First-principles data

Crystal, Symmetry, Case, Functional, Remark, Result, observed
beta-RbCuC2, -, -, LDA, -, bulk modulus 39 GPa, -
Pb2AlNbO6, Fm-3m, on the lattice of Ba2AlNbO6, PBEsol, -, electron effective mass 0.57 electron masses, -
InBAsSb, P4/mmm, -, HSE06, -, theoretical band gap 0.00 eV, -
LaNiRuAl2, P4/nmm, -, r2SCAN, -, volume 18.3 Å³ per atom, -
ScIn2AlN4, I4/mmm, -, MACE-MPA-0 (machine-learned potential), -, formation energy -0.53 eV per atom, -
InSe, C2/m, "-1.5% biaxial strain in the (100) plane, other dimensions held", optPBE-vdW, -, theoretical band gap 0.91 eV, unstrained InSe (phase not stated): band gap 1.32 eV (0 K)
Zr2Ir, I4/mcm, -, PET-OMAD-S (machine-learned potential), -, volume 19.6 Å³ per atom, -
Hg3Zn5S5Se3, P3m1, -1% biaxial strain in the (0001) plane, r2SCAN, doubtful: the gap is so narrow that the bands may be crossed or inverted, theoretical band gap 0.08 eV, -
Ti3Se4Te2, P-6m2, on the lattice of Mo3Se4Te2, r2SCAN+D3(BJ), -, mean distance to the nearest neighbour 2.603 Å; mean distance from the Ti site to its 6 nearest neighbours 2.605 Å, -
MnCo2Ga3, P4/mmm, -, PBEsol, -, lattice constant a 2.775 Å; lattice constant c 9.261 Å; density 8.896 g/cm³; mean distance to the nearest neighbour 2.477 Å, -
AlBiTe, Pnma, on the lattice of InBiTe, PBEsol, -, theoretical band gap 0.64 eV, -
C6H5NO3, P21/m, at 2 GPa, CAM-B3LYP, -, theoretical smallest direct gap 6.900 eV, -
CuAu-ordered InGaP2, P-4m2, -, PBEsol, -, volume 22.6 Å³ per atom, -
Pb5S2SeTe2, I4mm, +0.8% biaxial strain in the (110) plane, MACE-MPA-0 (machine-learned potential), -, volume 32.2 Å³ per atom, -
SrRuO3, Imma, -, BLYP, doubtful: it includes the strain energy of another functional's geometry, formation energy -2.08 eV per atom, -
Mn2Fe2Pd3, Imm2, +2.25% shear strain between [100] and [010], HSE06, -, magnetic moment 2.05 μB per atom, -